Calculated properties

Calculations on CdGePAs [Pc] with Hartree-Fock (remark: doubtful: it includes the strain energy of another functional's geometry) yield an energy relative to the Cc order of 1.113 meV/atom.
Calculations on HgZnSeTe [C2] (ordered, space group P1, 67% unlike pairs) with DFT-PBEsol yield an energy relative to the Cc order of 8.033 meV/atom.